Computed values

O vacancy near the amorphous HfO2/amorphous In3GaZn2O8 interface, 0.8 Å into the amorphous HfO2 from interface 1, total charge +2, reaction: H in the O vacancy + H on a nearby anion → the vacancy + H2
functional: HSE
remark: one path at one site in one model; may include a change elsewhere in the stack; not checked against measurements
reverse barrier: 0.95 eV

gas-phase reaction W(OtBu)5 → W(OH)(OtBu)4 + Me2C=CH2
functional: r2SCAN-D4//ωB97M-V
remark: not checked against measurements; the functionals disagree widely; the program warned about an electronic state
enthalpy of activation, ΔH‡, at T = 298 K for one step: 108.9 kJ mol⁻¹

InGaZnO4 in the amorphous state, O atom (bonded to 1 In and 2 Ga; 3.86 Å from the defect) at an O vacancy holding one H (charge -1; as H on metal; the missing O was bonded to 3 In and 1 Ga; nearest metals In at 2.1 Å, In at 2.3 Å, Ga at 2.4 Å, In at 2.6 Å and Ga at 3.7 Å)
functional: r²SCAN
remark: not checked against measurements; a learned potential made the glass; metals trap two of the electrons, and in HSE06 such forms are almost never as stable as charge +1; without the cell's charged background, about 0.2 eV higher per unit of positive charge; with the core hole its sign may differ
O 1s BE shift (initial state only) vs. mean O BE of the defect-free film: 0.13 eV
change in the atom's initial-state O 1s binding energy on introducing the defect: 0.01 eV

amorphous Al2O3 with 7.2 OH per nm², H2 adsorbed on a full inhibitor layer of ethanethiol (bound by EtSH + OH* → C2H5S* + H2O; 4.5 per nm²), 1.11 nm² cell, gas at 10 Pa
functional: transition-state theory on optB88-vdW//r2SCAN+rVV10
remark: r2SCAN+rVV10 missed its lab check on layers' densities and losses; one patch of a glass that a learned potential made; the slab has a lower form
log10 θ_eq of the intact molecule at 250 °C, neglecting reactions: -7.7

P substituting for Cu at the (211) twin boundary in θ-CuAl2, solute coverage 2.71 atoms/nm²
functional: r2SCAN + Landauer transport
remark: this method missed its lab check on pure metals' clean boundaries; may include another fault beside the boundary; may not be converged
increase in resistance-area product over the clean boundary: 0.104 fΩ m²
areal resistance: 1.02 fΩ m²
1 − T̄ (T̄ = mean electron transmission probability): 49.2 %
ballistic Landauer conductance per unit area: 0.4833 ×10¹⁵ S/m²

amorphous SiO2 bearing 4.1 OH groups per square nanometer, Cl atom (in Cl4HOSi2; bonded to Si; one of 4 alike) of the adsorbed product of the step O-Si(SiCl3)Cl2* + H2O → O-Si(SiCl3)Cl(OH)* + HCl (earlier: Si2Cl6 binds at O-H and loses Cl as HCl; SiCl3 = trichlorosilyl), at a coverage of 0.69/nm²
functional: r2SCAN on r2SCAN+rVV10 geometries
remark: one small patch, and a learned potential made the glass; the surface is metastable, as it has a lower form; the product may have lower forms
ground-state partial charge on Cl from Bader analysis: -0.72 e
Q_Bader of Cl (final state, incl. core-hole charge): 0.03 e
adsorbate Bader electron gain in the core-hole state (overstates charge transfer): 0.05
initial-state Cl 2p3/2 CLS range over like atoms (max − min): 0.59 eV

vacuum-separated HfO2 (111) slab containing 5 cation planes and constructed from the non-centrosymmetric orthorhombic structure (space group Pca2_1), polar c axis, coverage of 1 H2O per 45 Å² on each face
functional: r2SCAN+rVV10
remark: this method missed its lab check; includes the effect of the field from its faces' net charge
adsorption energy per H2O relative to the bare film (negative if favorable): -1.772 eV

CH(SiCl2)CHCHCHCH ring adsorbed on Ni/Si-terminated NiSi(111)
functional: optB88-vdW//rev-vdW-DF2
remark: the same calculation in rev-vdW-DF2 missed its lab check
ΔE_form (ref. HCl(g), SiH4(g), CH4(g), H2(g)): 1.98 eV